Computed values

| Crystal | Space group | Method | Bulk modulus [GPa] |
|---|---|---|---|
| MoRu2Ni2 | I4mm | SevenNet-0 (machine-learned potential) | 289 |